Crystal	Symmetry	Case	Method	Remark	IP [eV]
Pb2CdO2Cl2	C2/m	sheet, 2 layers	rev-vdW-DF2	-	5.97
GaO$_4$V	C2/m	(001) face, slab thickness = 18.6 Å	PBEsol	-	7.00
Ag$_2$SeSiTe$_2$	Cmc2$_1$	(010) face, slab thickness = 3.7 Å	LDA	-	5.48
I$_2$Pb	P3m1	two-dimensional (2D) nanosheet, 2L	HSE06	-	6.81
Li$_2$O$_4$W(IV)	-	(001) face, slab thickness = 12.5 Å	HSE06	-	8.28
Ag$_2$S$_2$SnTe	Cmc2$_1$	(100) face, slab thickness = 12.3 Å	PBEsol	-	5.27
KNa$_2$Sb	Fm$\bar{3}$m	(110) face, slab thickness = 5.4 Å	PBEsol	-	2.66
Ga2STe2	Imm2	(100) surface, 10.3 Å film	HSEsol+SOC	-	5.94
Cd3HgSe4	Pmn21	(010) surface, 14.9 Å film	vdW-DF2	-	5.85
Br$_4$CrLi	P2/m	two-dimensional (2D) nanosheet, 2L	r²SCAN+rVV10	-	6.71
CaNiO3	R-3c	(11-20) surface, 10.6 Å film	r²SCAN+rVV10	-	6.51
CaHPZn	P6$_3$mc	(11$\bar{2}$0) face, slab thickness = 9.9 Å	HSE06	-	4.55
RbKPtTe2	Imm2	(100) surface, 4.0 Å film	HSE06	-	4.10
Ca2CdO3	Immm	(001) surface, 10.0 Å film	PBEsol	-	3.49
BrF$_2$HgRb	P2$_1$/m	(110) face, slab thickness = 3.9 Å	r2SCAN	-	7.19
Ca3InN3	Cmcm	(001) surface, 12.5 Å film	TM	-	3.57
wurtzite MgS	P6$_3$mc	(11$\bar{2}$0) face, slab thickness = 18.1 Å	HSE06	-	7.19
Cd2ZnSe3	-	(110) film, about 8 Å thick ({21-30} on the underlying hexagonal axes)	vdW-DF2	-	6.06
YTaN2O	Pnma	(100) surface, 5.7 Å film	r²SCAN+D3(BJ)-ATM	-	4.88
InSbSeTe$_2$	-	two-dimensional (2D) nanosheet	PBEsol+D3	doubtful	5.33
Br$_{10}$CoY$_6$	P$\bar{1}$	(010) face, slab thickness = 8.0 Å	HSE06	-	4.19
OS$_2$Yb$_2$	P2$_1$/c	(010) face, slab thickness = 13.4 Å	GAM	4f levels left out	5.83
CsKSiH6	F-43m	(110) surface, 11.4 Å film	r2SCAN	-	4.45
BiSb3S3Te3	Pm	sheet, 1 layer	rVV10	doubtful	5.44